Simulation summary

Cd6TiO8 (Fm-3m), external pressure of 6 GPa
functional: MGGAC
calculated E_g^dir: 1.173 eV